DFT results

ordered Ge₀.₂₅Si₀.₇₅ (11-20) (R3m), hydrogen-terminated film, 11.6 Å thick
functional: HSE06@PBE
computed lowest direct band-gap energy E_dir: 1.545 eV

Au₆Cs₄S₅ (P31m), Ba_Cs defect (15-fold site), 12.5% Ba-doped
functional: DFT-r2SCAN
a-axis length: 10.45 Å
lattice constant c: 5.153 Å
average of the 15 shortest interatomic distances from the doping site: 3.934 Å
relative change in mean atomic volume: -2.886 %

NbVO5 (Cc), N substituting for O (site 5 of 5), 10% N
functional: DFT-r2SCAN
M_tot per cell: 1 μ_B
maximum site-projected spin moment: 0.554 μ_B

BiSbOS₂, two-dimensional (2D) nanosheet
functional: SCAN
remark: doubtful
E_vac − E_VBM: 5.1 eV

GaTe, neutral Ga vacancy (site 3 of 3) in a sheet, 36-atom cell
functional: DFT-PBE
remark: doubtful
M_tot per cell: 0.229 μ_B
maximum site-projected spin moment: 0.030 μ_B

t-zirconium dioxide (100), 3.6 Å thick layer
functional: rigid-ion Morse (force field)
remark: doubtful
surface formation energy: 2.2 J/m2
lab value: ZrO2 (tetragonal, P42/nmc): mean surface energy 0.9 J/m² (powder, nanostructure, surface enthalpy, nanocrystalline, area from XRD crystallite size, oxide melt solution calorimetry)

ordered Na₀.₂₅Li₀.₇₅F (Pm-3m)
functional: DFT-PBE
low-frequency dielectric constant: 53

ordered PbS₀.₅Se₀.₅ (100) (Pmn2₁), 8.6 Å thick layer
functional: DFT-PBE
electron affinity (EA): 3.4 eV